{"formula": "CaCu2Al9", "sg": "I41/amd", "xc": "DFT-r2SCAN", "volume per atom [Å³ per atom]": 17}
{"formula": "C10H7BF2", "sg": "P21/c", "xc": "r2SCAN+rVV10", "volume per atom [Å³ per atom]": 10}
{"formula": "orthorhombic Tb1 Zn3", "sg": "Pnma", "xc": "DFT-r2SCAN", "volume per atom [Å³ per atom]": 18}
{"formula": "tetragonal Ir1 Pd2 Sc3", "sg": "P4/mmm", "xc": "DFT-r2SCAN", "volume per atom [Å³ per atom]": 17}
{"formula": "hexagonal Cu6 Ga1 Mn1", "sg": "P-6m2", "xc": "DFT-r2SCAN", "volume per atom [Å³ per atom]": 12}
{"formula": "orthorhombic Cu1 Nb5", "sg": "Cmmm", "xc": "DFT-r2SCAN", "volume per atom [Å³ per atom]": 17}
{"formula": "V15Rh", "sg": "Pm-3m", "xc": "DFT-r2SCAN", "volume per atom [Å³ per atom]": 13}
{"formula": "monoclinic Br3 Ce1 I1", "sg": "C2/m", "xc": "r2SCAN+rVV10", "volume per atom [Å³ per atom]": 36}
{"formula": "cubic C1 In2 Sc6", "sg": "Fm-3m", "xc": "DFT-r2SCAN", "volume per atom [Å³ per atom]": 21}
{"formula": "ZrTi2Cu", "sg": "P4/mmm", "xc": "DFT-r2SCAN", "volume per atom [Å³ per atom]": 17}
{"formula": "triclinic Br1 Mo1 O4 Tm1", "sg": "P-1", "xc": "DFT-r2SCAN", "volume per atom [Å³ per atom]": 17}
{"formula": "orthorhombic B1 Se3 Y4", "sg": "Cmmm", "xc": "DFT-r2SCAN", "volume per atom [Å³ per atom]": 23}
{"formula": "monoclinic Ag1 S5 Sb3", "sg": "C2/m", "xc": "DFT-r2SCAN", "volume per atom [Å³ per atom]": 24}
{"formula": "orthorhombic Ca3 In2 Zn9", "sg": "Immm", "xc": "DFT-r2SCAN", "volume per atom [Å³ per atom]": 19}
{"formula": "cubic Cu1 Rh1 Sn1 Ti1", "sg": "F-43m", "xc": "DFT-r2SCAN", "volume per atom [Å³ per atom]": 15}
{"formula": "Mg3HfCo8", "sg": "P3m1", "xc": "DFT-r2SCAN", "volume per atom [Å³ per atom]": 13}
{"formula": "tetragonal As1 In1 Ni5", "sg": "P4/mmm", "xc": "DFT-r2SCAN", "volume per atom [Å³ per atom]": 13}
{"formula": "tetragonal Ca2 Ga7 Ge1", "sg": "P-4m2", "xc": "DFT-r2SCAN", "volume per atom [Å³ per atom]": 20}
{"formula": "MnFe2Cl6", "sg": "Ibam", "xc": "r2SCAN+U+rVV10", "volume per atom [Å³ per atom]": 22}
{"formula": "BaSr(CN2)Cl2", "sg": "Cm", "xc": "DFT-r2SCAN", "volume per atom [Å³ per atom]": 23}
{"formula": "Ra4CoRe2O12", "sg": "R-3m", "xc": "r2SCAN+U", "volume per atom [Å³ per atom]": 15}
{"formula": "Y2Sc2Rh", "sg": "C2/c", "xc": "DFT-r2SCAN", "volume per atom [Å³ per atom]": 26}
{"formula": "monoclinic Cl7 Li3 Pu1", "sg": "Cm", "xc": "r2SCAN+rVV10", "volume per atom [Å³ per atom]": 24}
{"formula": "Na2LiPt2O6", "sg": "C2/m", "xc": "DFT-r2SCAN", "volume per atom [Å³ per atom]": 12}